DFT results

formula, symmetry, theory, remark, bulk modulus B_0 [GPa]
Al1 Co1 Pt1, "C2/m, #12", r2SCAN, doubtful, 179